DFT results

compound & system & functional & remark & result \\
\hline
near-interface V_Ga, fully strained (pseudomorphic) Al$_{0.5}$Ga$_{0.5}$N on GaN(0001) & Al$_{0.5}$Ga$_{0.5}$N side of interface 2, which is the N-polar (000$\bar{1}$) face of GaN, 3.5 Å in, 4 N nearest neighbours & HSE06 & one site in one model; a metastable level; the defect moves or rebonds away from this site; this method missed its lab check; includes rebonding & vertical charge transition level above the GaN VBM (charge +3 → +2) 1.97 eV; ionic relaxation energy in charge state +2 after a vertical transition from charge state +3 1.11 eV; vertical charge transition level above the GaN VBM (charge +2 → +3) -0.40 eV; ionic relaxation energy in charge state +3 after a vertical transition from charge state +2 1.26 eV; ΔQ between the relaxed geometries of charge states +3 and +2 4.2 amu^½ Å \\
a Ga vacancy near the interface of pseudomorphic Al0.25Ga0.75N on GaN(0001) & 1.6 Å into the GaN from interface 2, the N face, (000-1), of GaN against Al0.25Ga0.75N, at a site bonded to 4 N & HSE06 & one site in one model; the defect moves or rebonds away from this site; this method missed its lab check & vertical charge transition level above the GaN VBM (charge +4 → +3) 0.74 eV; ionic relaxation energy in charge state +3 after a vertical transition from charge state +4 0.70 eV; vertical charge transition level above the GaN VBM (charge +3 → +4) -0.53 eV; ionic relaxation energy in charge state +4 after a vertical transition from charge state +3 0.57 eV; ΔQ between the relaxed geometries of charge states +4 and +3 1.9 amu^½ Å \\